Formula; Symmetry; System; Functional; Result
Ga2Al3As5; I-4m2; +1.6% biaxial strain in the (001) plane; GGA-PBE; lattice strain Δd/d0 of the (001) planes -1.474 %
TiLaO3; P3m1; -; MACE-MPA-0 (machine-learned potential); formation energy from the elements -3.05 eV/atom